Relaxed structures from a DFT study of a vacancy of Ge next to interstitial H in Ge (Fd-3m); at the measured lattice

They can include metastable forms, forms that only their symmetry keeps from distorting, and reference structures, such as a clean host or a free molecule. Many lattices were held, and may come from another functional. Learned potentials proposed many of the starting structures, and made any amorphous part.

A supercell with the defect (215 Ge and 1 H atoms, net moment 1 μB), relaxed in HSE06:
216
Lattice="-16.9712 0.0001 0 -0.0001 16.9732 0 0 0 -16.9735" pbc="T T T"
Ge -16.262 0.707 -16.275
Ge -10.601 0.71 -16.264
Ge -4.946 0.708 -16.258
Ge -13.431 3.54 -16.271
Ge -7.775 3.541 -16.259
Ge -2.115 3.547 -16.255
Ge -16.266 6.366 -16.258
Ge -10.606 6.371 -16.26
Ge -4.94 6.372 -16.253
Ge -13.431 9.197 -16.271
Ge -2.118 9.195 -16.258
Ge -16.26 12.027 -16.271
Ge -10.599 12.02 -16.268
Ge -4.949 12.017 -16.256
Ge -13.43 14.852 -16.272
Ge -7.772 14.851 -16.261
Ge -2.122 14.857 -16.274
Ge -7.735 9.193 -16.221
Ge -12.015 2.128 -14.853
Ge -0.706 2.116 -14.858
Ge -14.845 4.948 -14.856
Ge -9.187 4.957 -14.851
Ge -14.84 10.615 -14.862
Ge -12.013 13.439 -14.856
Ge -0.695 13.46 -14.871
Ge -14.843 16.272 -14.859
Ge -9.185 16.268 -14.851
Ge -6.36 2.126 -14.848
Ge -3.53 4.972 -14.826
Ge -12.024 7.785 -14.847
Ge -6.286 7.784 -14.776
Ge -0.709 7.778 -14.84
Ge -9.186 10.605 -14.846
Ge -3.524 10.602 -14.83
Ge -6.36 13.434 -14.846
Ge -3.533 16.261 -14.847
Ge -16.247 9.2 -13.454
Ge -2.111 12.063 -13.467
Ge -13.427 0.707 -13.439
Ge -7.776 0.711 -13.431
Ge -2.122 0.706 -13.435
Ge -16.254 3.522 -13.447
Ge -10.605 3.544 -13.434
Ge -4.944 3.54 -13.43
Ge -13.443 6.366 -13.435
Ge -7.769 6.372 -13.428
Ge -2.117 6.401 -13.368
Ge -10.607 9.193 -13.43
Ge -13.43 12.027 -13.442
Ge -7.772 12.017 -13.434
Ge -10.599 14.85 -13.437
Ge -4.95 14.848 -13.429
Ge -16.261 14.86 -13.441
Ge -4.819 9.185 -13.293
Ge -0.638 10.696 -12.093
Ge -14.844 2.116 -12.024
Ge -9.189 2.13 -12.022
Ge -3.533 2.118 -12.016
Ge -0.69 4.931 -12.036
Ge -12.022 4.959 -12.023
Ge -6.356 4.955 -12.022
Ge -14.862 7.778 -12.021
Ge -9.19 7.782 -12.017
Ge -12.026 10.609 -12.024
Ge -6.343 10.61 -12.009
Ge -9.188 13.43 -12.021
Ge -3.536 13.431 -12.016
Ge -14.83 13.46 -12.035
Ge -12.012 16.269 -12.024
Ge -6.363 16.264 -12.017
Ge -0.702 16.27 -12.027
Ge -3.322 7.837 -11.733
H -1.543 9.834 -11.187
Ge -16.265 0.706 -10.607
Ge -10.606 0.715 -10.611
Ge -4.952 0.703 -10.602
Ge -13.445 3.545 -10.615
Ge -7.775 3.542 -10.602
Ge -2.125 3.541 -10.604
Ge -16.331 6.4 -10.606
Ge -10.61 6.369 -10.604
Ge -4.93 6.37 -10.591
Ge -13.444 9.194 -10.612
Ge -7.77 9.192 -10.606
Ge -10.607 12.014 -10.607
Ge -4.91 11.985 -10.573
Ge -16.235 12.063 -10.619
Ge -7.777 14.843 -10.608
Ge -13.427 14.857 -10.608
Ge -2.116 14.852 -10.613
Ge -1.005 7.838 -9.416
Ge -3.444 10.442 -9.296
Ge -12.028 2.127 -9.193
Ge -6.37 2.116 -9.192
Ge -0.713 2.117 -9.196
Ge -3.558 4.925 -9.168
Ge -14.871 4.969 -9.199
Ge -9.196 4.956 -9.189
Ge -12.026 7.784 -9.197
Ge -6.361 7.774 -9.183
Ge -14.873 10.601 -9.205
Ge -9.188 10.602 -9.195
Ge -12.025 13.429 -9.197
Ge -6.354 13.431 -9.189
Ge -0.713 13.43 -9.194
Ge -14.854 16.261 -9.197
Ge -9.197 16.261 -9.191
Ge -3.534 16.26 -9.195
Ge -16.411 9.18 -7.912
Ge -13.443 0.708 -7.783
Ge -7.787 0.704 -7.777
Ge -2.127 0.703 -7.776
Ge -16.271 3.539 -7.785
Ge -10.615 3.539 -7.781
Ge -4.965 3.516 -7.764
Ge -13.447 6.372 -7.787
Ge -7.784 6.365 -7.773
Ge -2.136 6.371 -7.798
Ge -10.612 9.191 -7.782
Ge -4.94 9.202 -7.789
Ge -13.446 12.016 -7.781
Ge -7.774 12.016 -7.78
Ge -2.158 11.979 -7.827
Ge -16.271 14.848 -7.779
Ge -10.612 14.845 -7.779
Ge -4.955 14.854 -7.774
Ge -14.854 2.126 -6.369
Ge -9.2 2.124 -6.363
Ge -3.537 2.116 -6.359
Ge -6.369 4.95 -6.359
Ge -12.028 4.955 -6.366
Ge -0.708 4.955 -6.373
Ge -14.926 7.785 -6.444
Ge -9.2 7.781 -6.363
Ge -3.545 7.773 -6.368
Ge -12.028 10.605 -6.371
Ge -6.363 10.603 -6.366
Ge -0.724 10.608 -6.389
Ge -14.856 13.433 -6.37
Ge -9.194 13.43 -6.368
Ge -3.541 13.428 -6.378
Ge -12.027 16.266 -6.371
Ge -6.37 16.268 -6.359
Ge -0.712 16.263 -6.366
Ge -16.27 0.711 -4.954
Ge -10.615 0.707 -4.951
Ge -13.442 3.541 -4.953
Ge -2.128 3.542 -4.953
Ge -16.272 6.372 -4.96
Ge -10.615 6.367 -4.95
Ge -13.481 9.193 -4.994
Ge -2.124 9.191 -4.959
Ge -16.269 12.016 -4.959
Ge -10.611 12.016 -4.952
Ge -4.948 12.016 -4.955
Ge -2.121 14.843 -4.953
Ge -13.44 14.85 -4.957
Ge -4.952 0.704 -4.942
Ge -7.784 3.535 -4.945
Ge -4.956 6.365 -4.945
Ge -7.779 9.189 -4.949
Ge -7.781 14.844 -4.948
Ge -12.04 7.78 -3.553
Ge -12.022 2.128 -3.539
Ge -6.366 2.124 -3.528
Ge -0.708 2.13 -3.539
Ge -14.85 4.957 -3.541
Ge -9.196 4.956 -3.532
Ge -3.54 4.956 -3.533
Ge -6.365 7.782 -3.529
Ge -0.713 7.782 -3.54
Ge -14.855 10.605 -3.543
Ge -9.189 10.605 -3.54
Ge -3.534 10.602 -3.541
Ge -12.021 13.437 -3.544
Ge -6.361 13.43 -3.535
Ge -0.709 13.43 -3.541
Ge -14.851 16.268 -3.544
Ge -9.193 16.269 -3.536
Ge -3.539 16.261 -3.532
Ge -13.437 0.711 -2.128
Ge -7.778 0.707 -2.114
Ge -2.119 0.714 -2.122
Ge -16.267 3.545 -2.124
Ge -10.609 3.542 -2.118
Ge -4.948 3.54 -2.114
Ge -13.441 6.372 -2.122
Ge -7.777 6.368 -2.114
Ge -2.126 6.37 -2.119
Ge -16.271 9.192 -2.122
Ge -10.604 9.197 -2.124
Ge -4.947 9.192 -2.117
Ge -13.434 12.021 -2.13
Ge -7.777 12.017 -2.118
Ge -2.123 12.014 -2.121
Ge -16.264 14.85 -2.13
Ge -10.605 14.849 -2.124
Ge -4.95 14.845 -2.116
Ge -14.849 2.127 -0.713
Ge -9.19 2.128 -0.705
Ge -3.537 2.127 -0.701
Ge -12.019 4.959 -0.709
Ge -6.363 4.954 -0.699
Ge -0.707 4.959 -0.706
Ge -14.855 7.785 -0.704
Ge -9.176 7.779 -0.689
Ge -3.531 7.784 -0.703
Ge -12.016 10.609 -0.714
Ge -6.358 10.605 -0.701
Ge -0.705 10.609 -0.703
Ge -14.846 13.439 -0.716
Ge -9.185 13.437 -0.708
Ge -3.533 13.43 -0.703
Ge -12.017 16.271 -0.712
Ge -6.359 16.266 -0.702
Ge -0.706 16.268 -0.716
